Calculated properties

KCuNiF6 (P42/mmc) / r2SCAN+U / magnetic moment 0.00 μB per atom
Si3As2P (P2/m) / r2SCAN / formation energy -0.11 eV per atom
Sc3NiAl4Si (P-6) / r2SCAN / calculated band gap 0.00 eV
ThPt2Ge2 (I4/mmm) / r2SCAN / magnetic moment 0.00 μB per atom
PTeO3F3 (Cc) / DD-r2SCANH with spin-orbit coupling / excess of the least direct gap over the band gap by DD-r2SCANH 0.05 eV
BaAg2Hg2S4 (P-1) / r2SCAN+rVV10 / volume 24.0 Å³ per atom
ordered Sr0.5Ca0.5O (R-3m), non-spin-polarized / PBE / formation energy -2.81 eV per atom
Li3TeF (Pm-3m) / r2SCAN / formation energy -1.91 eV per atom
CsMnCl4 (R-3) / r2SCAN+U+rVV10 / volume 28.8 Å³ per atom
Na3Mn2FeSb3 (Cmme) / r2SCAN / largest atomic moment 4.22 μB / magnetisation 0.00 T / lead of parallel spins over the best other order -184.7 meV per magnetic atom
KAgO (Cmc21) / r2SCAN / formation energy -0.82 eV per atom
PrCrGe3 (P63/mmc) / r2SCAN / formation energy -0.44 eV per atom
VFe2Co (F-43m) / r2SCAN / volume 11.8 Å³ per atom
ZrTa3N2 (P31m) / r2SCAN / volume 13.8 Å³ per atom
Rb2SeF6 (Fm-3m) / r2SCAN / volume 17.9 Å³ per atom
rock-salt LaN (Fm-3m) / r2SCANh / calculated least direct gap 0.75 eV / density 6.82 g/cm³; vs lab value: density = 6.73 g/cm³ (cubic, 298 K)
ordered LiBr0.25Cl0.75 (Pm-3m) / r2SCAN / formation energy -1.97 eV per atom
Ba2MgH6 (P-3m1) / HSE06 / calculated least direct gap 3.97 eV
U3Rh3Sb4 (I-43d) / PBE / formation energy -0.52 eV per atom
Tl2Ca(CO3)2 (P-6m2) / optB86b-vdW / magnetic moment 0.00 μB per atom
Mg2V2O5(OH)3 (P1) / r2SCAN+D3 / largest atomic moment 0.70 μB / magnetisation 0.09 T / lead of parallel spins over the best other order 0.0 meV per magnetic atom
DyCuS2 (P3m1) / vdW-DF3-opt2 / formation energy -1.47 eV per atom
TlScCr2O8 (P-3m1) / r2SCAN / formation energy -2.18 eV per atom
Cr2ClF5 (Pmn21) / a study of an altermagnet's splitting in HSE06 (with r2SCAN+U's k-mesh correction) / mean altermagnetic splitting in HSE06 0.014 eV